ZrTa2PdZn2 (I4mm, No. 107) | DFT-PBEsol (remark: doubtful: the cell and its end members may not have kept one structure) | Zr3PdZn2–Ta3PdZn2 mixing energy (P4/mmm endmembers as reference): 19.72 meV atom⁻¹